Calculated properties

compound & system & theory & remark & result \\
\hline
non-crystalline 66.3SnO2–14.1Ga2O3–8.6In2O3–11ZnO (mol%) & - & r2SCAN+rVV10 & a learned potential made the glass & mean Born charge (Ga) 3.12 e; mean Born charge (In) 3.35 e; mean Born charge (O) -2.08 e; mean Born charge (Sn) 4.05 e; mean Born charge (Zn) 2.23 e \\
amorphous Zn64Ge30In6 oxide & - & r2SCAN+rVV10 & a learned potential made the glass & density 5.43 g/cm³ \\
amorphous Si29Bi20Ti20Te31 oxide & - & r2SCAN with HSE06's shift & a learned potential made the glass & computed Tauc gap 3.863 eV; refractive index at 633 nm 2.006 \\
non-crystalline 62.7Bi2O3–19.1Al2O3–18.2SiO2 (mol%) & - & r2SCAN+rVV10 & a learned potential made the glass & mean Born charge (Al) 2.90 e; mean Born charge (Bi) 3.89 e; mean Born charge (O) -2.35 e; mean Born charge (Si) 3.42 e \\
non-crystalline Hf0.58Al0.42O0.99N0.533 & - & r2SCAN+rVV10 & a learned potential made the glass; this method failed its lab check; its conductivities tend to be low & Allen-Feldman thermal conductivity at 300 K 0.807 W/(m K); thermal diffusivity at 300 K 0.330 mm²/s \\
amorphous B61Si24H15 at 1.886 g/cm³ & - & r2SCAN+rVV10 & a learned potential made the glass & Young's modulus 117.262 GPa; mean coordination 5.362; mean bond length 1.907 Å; formation energy 0.199 eV/atom; pressure -1.673 GPa \\
amorphous Si59Al41 oxynitride with 59% N & - & r2SCAN+rVV10 & a learned potential made the glass; this method failed its lab check; its conductivities tend to be low & Allen-Feldman thermal conductivity (600 K) 1.66 W/(m K) \\
non-crystalline Ge26Ga8Te66 & - & r2SCAN+rVV10 & a learned potential made the glass & harmonic heat capacity (500 K) 0.227 J/(g K); harmonic heat capacity (600 K) 0.228 J/(g K) \\
amorphous Ga83Zr17 oxide & - & r2SCAN+rVV10 & a learned potential made the glass & density 5.26 g/cm³ \\
amorphous Sn66Ga23Zr11 oxide & - & r2SCAN with HSE06's shift & a learned potential made the glass & refractive index at 633 nm 2.046 \\
non-crystalline P5Se51S44 & - & r2SCAN+rVV10 & a learned potential made the glass & density 3.19 g/cm³ \\
non-crystalline Si0.51Al0.37B0.12O1.276N0.319 & - & r2SCAN meta-GGA & a learned potential made the glass & static dielectric constant 6.250 \\
amorphous Si79Al11B10 oxide & - & r2SCAN+rVV10 & a learned potential made the glass; the cells have voids & mean Born charge (Al) 2.62 e; mean Born charge (B) 2.25 e; mean Born charge (O) -1.61 e; mean Born charge (Si) 3.19 e \\
amorphous Sn62Zn38 oxide & - & r2SCAN+rVV10 & a learned potential made the glass & mean Born charge (O) -2.06 e; mean Born charge (Sn) 4.02 e; mean Born charge (Zn) 2.23 e \\
a-Fe38Co27B24Sc11 & - & r2SCAN meta-GGA & a learned potential made the glass & harmonic heat capacity (100 K) 0.239 J/(g K); harmonic heat capacity (150 K) 0.342 J/(g K); harmonic heat capacity (200 K) 0.406 J/(g K); harmonic heat capacity (250 K) 0.447 J/(g K); harmonic heat capacity (300 K) 0.474 J/(g K); harmonic heat capacity (400 K) 0.507 J/(g K) \\
non-crystalline Sb38Ge24Se38 & - & r2SCAN+rVV10 & a learned potential made the glass; this method failed its lab check; its conductivities tend to be low & Allen-Feldman thermal conductivity at 300 K 0.161 W/(m K); thermal diffusivity at 300 K 0.118 mm²/s \\
non-crystalline 69.5Ta2O5–16.9ZrO2–13.6SiO2 (mol%) & - & r2SCAN+rVV10 & a learned potential made the glass & mean Born charge (O) -2.43 e; mean Born charge (Si) 4.08 e; mean Born charge (Ta) 6.11 e; mean Born charge (Zr) 5.52 e \\
amorphous Ge35Se38Te27 & - & r2SCAN+rVV10 & a learned potential made the glass & harmonic heat capacity (500 K) 0.273 J/(g K); harmonic heat capacity (600 K) 0.274 J/(g K) \\
non-crystalline 40.8Al2O3–33.3ZrO2–14.2K2O–11.7B2O3 (mol%) & - & r2SCAN with HSE06's shift & a learned potential made the glass & computed Tauc gap 5.637 eV; refractive index at 633 nm 1.697 \\
non-crystalline Ga11As9S80 & - & r2SCAN+D3 & a learned potential made the glass & formation energy -0.127 eV/atom \\
non-crystalline 71.8HfO2–17.3Ta2O5–10.9Al2O3 (mol%) & - & r2SCAN+rVV10 & a learned potential made the glass; this method failed its lab check; its conductivities tend to be low & Allen-Feldman thermal conductivity (100 K) 0.368 W/(m K); Allen-Feldman thermal conductivity (150 K) 0.510 W/(m K); Allen-Feldman thermal conductivity (200 K) 0.621 W/(m K); Allen-Feldman thermal conductivity (250 K) 0.705 W/(m K); Allen-Feldman thermal conductivity (400 K) 0.849 W/(m K); Allen-Feldman thermal conductivity (500 K) 0.895 W/(m K) \\
non-crystalline Ge33.33O66.67 & electrons trapped by the film itself, site average & HSE06 hybrid DFT & this method failed its lab check; a learned potential made the glass & effective correlation energy U (charge -1) -1.04 eV \\
a-Ti44W38Ta18 & - & r2SCAN meta-GGA & a learned potential made the glass & density 12.033 g/cm³; mean coordination 12.65; mean bond length 2.913 Å; formation energy 0.185 eV/atom \\
non-crystalline 78SiO2–9.9P2O5–12.1GeO2 (mol%) & - & r2SCAN+rVV10 & a learned potential made the glass & Cahill-Pohl minimum thermal conductivity at 300 K 0.94 W/(m K); Cahill-Pohl minimum thermal conductivity at high temperature 1.0 W/(m K); longitudinal speed of sound 5.10 km/s; transverse speed of sound 3.14 km/s \\
non-crystalline Ag3.9Sb33.6Te62.5 & - & r2SCAN+rVV10 & a learned potential made the glass; its conductivities tend to be high & Cahill-Pohl minimum thermal conductivity at 300 K 0.23 W/(m K); Cahill-Pohl minimum thermal conductivity at high temperature 0.23 W/(m K); longitudinal speed of sound 2.14 km/s; transverse speed of sound 1.13 km/s \\
amorphous Si66Al34 oxide & - & r2SCAN+rVV10 & a learned potential made the glass; this method failed its lab check; its conductivities tend to be low & Allen-Feldman thermal conductivity at 300 K 0.936 W/(m K); thermal diffusivity at 300 K 0.523 mm²/s \\
non-crystalline 64.2SnO2–23.5In2O3–12.3SiO2 (mol%) & - & r2SCAN+rVV10 & a learned potential made the glass & harmonic heat capacity (100 K) 0.163 J/(g K); harmonic heat capacity (150 K) 0.241 J/(g K); harmonic heat capacity (200 K) 0.302 J/(g K); harmonic heat capacity (250 K) 0.348 J/(g K); harmonic heat capacity (300 K) 0.382 J/(g K); harmonic heat capacity (400 K) 0.427 J/(g K) \\
non-crystalline Si0.8B0.2O1.244N0.437 & - & r2SCAN+rVV10 & a learned potential made the glass; the cells have voids & mean Born charge (B) 2.06 e; mean Born charge (N) -1.97 e; mean Born charge (O) -1.68 e; mean Born charge (Si) 3.17 e \\
non-crystalline Si7Ge5Te61Se27 & - & r2SCAN+rVV10 & a learned potential made the glass; this method failed its lab check; its conductivities tend to be low & Allen-Feldman thermal conductivity (100 K) 0.118 W/(m K); Allen-Feldman thermal conductivity (150 K) 0.122 W/(m K); Allen-Feldman thermal conductivity (200 K) 0.124 W/(m K); Allen-Feldman thermal conductivity (250 K) 0.124 W/(m K); Allen-Feldman thermal conductivity (400 K) 0.125 W/(m K); Allen-Feldman thermal conductivity (500 K) 0.125 W/(m K) \\
non-crystalline 90.1ZrO2–9.9Sc2O3 (mol%) & - & r2SCAN+rVV10 & a learned potential made the glass; this method failed its lab check; its conductivities tend to be low & Allen-Feldman thermal conductivity (100 K) 0.515 W/(m K); Allen-Feldman thermal conductivity (150 K) 0.747 W/(m K); Allen-Feldman thermal conductivity (200 K) 0.910 W/(m K); Allen-Feldman thermal conductivity (250 K) 1.02 W/(m K); Allen-Feldman thermal conductivity (400 K) 1.19 W/(m K); Allen-Feldman thermal conductivity (500 K) 1.24 W/(m K) \\
a-Ta63Zr37 & - & r2SCAN meta-GGA & a learned potential made the glass; some cells are partly ordered & harmonic heat capacity (100 K) 0.129 J/(g K); harmonic heat capacity (150 K) 0.149 J/(g K); harmonic heat capacity (200 K) 0.157 J/(g K); harmonic heat capacity (250 K) 0.161 J/(g K); harmonic heat capacity (300 K) 0.163 J/(g K); harmonic heat capacity (400 K) 0.166 J/(g K) \\
non-crystalline 82Ta2O5–18Al2O3 (mol%) & - & r2SCAN+rVV10 & a learned potential made the glass; this method failed its lab check; its conductivities tend to be low & Allen-Feldman thermal conductivity (100 K) 0.351 W/(m K); Allen-Feldman thermal conductivity (150 K) 0.474 W/(m K); Allen-Feldman thermal conductivity (200 K) 0.564 W/(m K); Allen-Feldman thermal conductivity (250 K) 0.631 W/(m K); Allen-Feldman thermal conductivity (400 K) 0.750 W/(m K); Allen-Feldman thermal conductivity (500 K) 0.791 W/(m K) \\